Calculated properties

- Ti5Si3 (P63/mcm), La on Ti's site, the lowest of the inequivalent sites, rich limits set by the pure elements or spontaneous vacancies, ignoring other compounds: DFT (r2SCAN) (remark: not checked against measurements) defect formation energy of dissolved La, Ti-rich chemical potentials, bulk La reference 2.52 eV, defect formation energy of dissolved La, Si-rich chemical potentials, bulk La reference 1.21 eV
- TaN (P-6m2), Rh on N's site, rich limits set by the pure elements or spontaneous vacancies, ignoring other compounds: optB86b-vdW on r2SCAN geometries (remark: not checked against measurements) defect formation energy of dissolved Rh, Ta-rich chemical potentials, bulk Rh reference 6.81 eV, defect formation energy of dissolved Rh, N-rich chemical potentials, bulk Rh reference 9.48 eV
- Zr atom dissolved interstitially in amorphous HfO<sub>2</sub>, q = +4, E<sub>F</sub> = E<sub>g</sub>/2 above the VBM, average of the lowest-energy sites of all cells: PBEsol on r2SCAN geometries (remark: not checked against measurements; a learned potential made the glass; this method may prefer other sites) dissolution energy relative to bulk Zr -3.76 eV, insertion energy relative to an isolated Zr atom -10.55 eV
- TiTaN<sub>2</sub> (I4<sub>1</sub>/amd), titanium-site niobium, alloy with ordered site occupancies: DFT (r2SCAN) (remark: not checked against measurements) solution energy of Nb relative to bulk Nb and bulk Ti 1.61 eV
- amorphous ZrSiO4, one Ar atom, at one cell's lowest site, centred 1.95 Å from the nearest atom of the undisturbed glass, closest contact Ar to O 2.77 Å: r2SCAN on r2SCAN+rVV10 geometries (remark: not checked against measurements; a learned potential made the glass; bonds of the glass change) binding energy of the dissolved species in the host (free gas as zero, negative if bound) 0.62 eV
- Mo3Si (Pm-3n), Nb on Mo's site: PBEsol on r2SCAN geometries (remark: not checked against measurements) solution energy of Nb relative to bulk Nb and bulk Mo -0.34 eV
- extra W atom in fluorosilicate glass (SiOF) with 7% F, q = +3, E<sub>F</sub> = E<sub>g</sub>/2 above the VBM, average of the lowest-energy sites of all cells: DD-PBE0 on r2SCAN geometries (remark: not checked against measurements; the glass is a bond-switching model) insertion energy relative to an isolated W atom 0.56 eV
- TiSi<sub>2</sub> (titanium disilicide) (Cmcm), silicon-site nickel, most favorable crystallographically distinct site: DFT (r2SCAN) (remark: not checked against measurements) solution energy of Ni relative to bulk Ni and bulk Si -0.57 eV
- MoN (Pnma), interstitial Rh: RPBE on r2SCAN geometries (remark: not checked against measurements; the perfect host can distort, which makes this less sure) dissolution energy of Rh, referenced to bulk Rh 6.93 eV
- VN (vanadium mononitride) (P-6m2), nitrogen-site zinc, chemical potentials bounded by the elemental phases or spontaneous vacancy formation, competing compounds not considered: PBEsol on r2SCAN geometries (remark: not checked against measurements; a structure wasn't relaxed in its final electronic state) defect formation energy of dissolved Zn, V-rich chemical potentials, bulk Zn reference 6.68 eV, defect formation energy of dissolved Zn, N-rich chemical potentials, bulk Zn reference 9.44 eV
- interstitial Co in a-SiOₓ with stoichiometry parameter x = 1.75, charge state 0, averaged over the lowest-energy site in each cell: DD-PBE0 on r2SCAN geometries (remark: not checked against measurements; the glass is a bond-switching model) insertion energy relative to an isolated Co atom 0.56 eV
- WSi<sub>2</sub> (tungsten disilicide) (I4/mmm), silicon-site vanadium, chemical potentials bounded by the elemental phases or spontaneous vacancy formation, competing compounds not considered: RPBE on r2SCAN geometries (remark: not checked against measurements; may not be converged with the cell's size) defect formation energy of dissolved V, W-rich chemical potentials, bulk V reference 1.30 eV, defect formation energy of dissolved V, Si-rich chemical potentials, bulk V reference 1.75 eV
- Ti<sub>2</sub>AlN (P6<sub>3</sub>/mmc), titanium-site antimony: optB86b-vdW on r2SCAN geometries (remark: not checked against measurements) solution energy of Sb relative to bulk Sb and bulk Ti 4.07 eV
- Mo2C (Pbcn), Si on C's site, rich limits set by the pure elements or spontaneous vacancies, ignoring other compounds: PBEsol on r2SCAN geometries (remark: not checked against measurements) defect formation energy of dissolved Si, Mo-rich chemical potentials, bulk Si reference 2.64 eV, defect formation energy of dissolved Si, C-rich chemical potentials, bulk Si reference 3.24 eV
- ZrN (zirconium mononitride) (Fm-3m), B trapped at a vacancy of Zr, 3 N around B, vacancy creation plus B insertion, α-boron and elemental Zr reservoirs: PBEsol on rescaled r2SCAN geometries (remark: not checked against measurements) solution energy E<sub>sol</sub> excluding zero-point energy 4.90 eV
- Nb<sub>4</sub>N<sub>3</sub> (I4/mmm), Cl trapped at a vacancy of N, lowest-energy N site, Cl coordinated by 6 Nb and 8 N, vacancy formation energy included, Cl referenced to Cl<sub>2</sub> gas and N to the pure element: DFT (r2SCAN) (remark: not checked against measurements) solution energy E<sub>sol</sub> excluding zero-point energy 4.13 eV, ZPE-corrected solution energy 4.17 eV
- AuAl<sub>2</sub> (purple gold) (Fm-3m), aluminum-site potassium: optB86b-vdW on r2SCAN geometries (remark: not checked against measurements; may not be converged with the cell's size) solution energy of K relative to bulk K and bulk Al 2.99 eV
- TiC (Fm-3m), He trapped at a vacancy of C, He next to 6 Ti and 12 C, including the vacancy's formation, He taken from He gas, removed C referred to the pure element: RPBE on rescaled r2SCAN geometries (remark: not checked against measurements) solution energy E<sub>sol</sub> excluding zero-point energy 2.56 eV, solution energy with zero-point vibrational energy (ZPVE) evaluated at the r2SCAN level 2.62 eV
- interstitial Mo atom in normal-density a-SiO<sub>2</sub> generated by bond switching, q = +3, E<sub>F</sub> = E<sub>g</sub>/2 above the VBM, average of the lowest-energy sites of all cells: DFT (r2SCAN) (remark: not checked against measurements; the glass is a bond-switching model) dissolution energy relative to bulk Mo 8.35 eV, insertion energy relative to an isolated Mo atom 2.73 eV
- Ni<sub>3</sub>Si (trinickel silicide) (Pm-3m), nickel-site osmium: optB86b-vdW on r2SCAN geometries (remark: not checked against measurements) solution energy of Os relative to bulk Os and bulk Ni 1.32 eV
- Ni<sub>2</sub>Al<sub>3</sub> (P-3m1), aluminum-site scandium, lowest of the nonequivalent sites, elemental-reference or zero-vacancy-energy bounds for the rich limits, equilibrium with other compounds disregarded: optB86b-vdW on r2SCAN geometries (remark: not checked against measurements) defect formation energy of dissolved Sc, Ni-rich chemical potentials, bulk Sc reference -0.41 eV, defect formation energy of dissolved Sc, Al-rich chemical potentials, bulk Sc reference 0.62 eV
- Ni<sub>2</sub>Si (dinickel silicide) (Pnma), nickel-site manganese, lowest of the nonequivalent sites, elemental-reference or zero-vacancy-energy bounds for the rich limits, equilibrium with other compounds disregarded: optB86b-vdW on r2SCAN geometries (remark: not checked against measurements) defect formation energy of dissolved Mn, Ni-rich chemical potentials, bulk Mn reference 0.70 eV, defect formation energy of dissolved Mn, Si-rich chemical potentials, bulk Mn reference -0.11 eV
- Ru<sub>2</sub>Al<sub>3</sub> (I4/mmm), ruthenium-site gallium, chemical potentials bounded by the elemental phases or spontaneous vacancy formation, competing compounds not considered: RPBE on r2SCAN geometries (remark: not checked against measurements) defect formation energy of dissolved Ga, Ru-rich chemical potentials, bulk Ga reference 1.77 eV, defect formation energy of dissolved Ga, Al-rich chemical potentials, bulk Ga reference 0.08 eV
- RhAl (Pm-3m), Zr on Rh's site, rich limits set by the pure elements or spontaneous vacancies, ignoring other compounds: PBEsol on r2SCAN geometries (remark: not checked against measurements; may not be converged with the cell's size) defect formation energy of dissolved Zr, Rh-rich chemical potentials, bulk Zr reference 3.19 eV, defect formation energy of dissolved Zr, Al-rich chemical potentials, bulk Zr reference 1.26 eV